First-principles data

r2SCAN meta-GGA predicts that Ni12Cr3W (P4/mmm, no. 123) has a N(E_F) including spin-orbit coupling of 0.82 per eV per atom and a binding energy per atom relative to free atoms (SOC included) of 4.54 eV/atom.
r2SCAN meta-GGA predicts that La2Ni4SbP3 (P-4m2) has a N(E_F) including spin-orbit coupling of 0.43 per eV per atom.
r2SCAN meta-GGA predicts that Sn3CaBa (P42/mmc, no. 131) has a N(E_F) including spin-orbit coupling of 0.34 per eV per atom.
r2SCAN meta-GGA gives ZnHfGe (P4/nmm, no. 129) a N(E_F) including spin-orbit coupling of 0.36 per eV per atom.
r2SCAN meta-GGA gives PtIrY2Si4 (Amm2, no. 38) a N(E_F) including spin-orbit coupling of 0.33 per eV per atom and a binding energy per atom relative to free atoms (SOC included) of 5.82 eV/atom.
r2SCAN meta-GGA predicts that SnPt4Sr2Si3 (P-4m2, no. 115) has a N(E_F) including spin-orbit coupling of 0.40 per eV per atom.
r2SCAN meta-GGA predicts that Sn4In7Sr (P-1, no. 2) has a N(E_F) including spin-orbit coupling of 0.37 per eV per atom.
r2SCAN meta-GGA predicts that Cu3NiCa2Sb4 (P-4m2, no. 115) has a N(E_F) including spin-orbit coupling of 0.38 per eV per atom.
r2SCAN meta-GGA predicts that AuFeV (I4mm, no. 107) has a N(E_F) including spin-orbit coupling of 0.48 per eV per atom.
r2SCAN meta-GGA gives Ga3IrLa3Si2 (P-62m, no. 189) a N(E_F) including spin-orbit coupling of 0.26 per eV per atom.
r2SCAN+rVV10 gives Cr2NiTe6 (P-31m, no. 162) a N(E_F) including spin-orbit coupling of 0.40 per eV per atom.
r2SCAN meta-GGA gives Pt3Mo (P4/mmm, no. 123) a N(E_F) including spin-orbit coupling of 0.75 per eV per atom.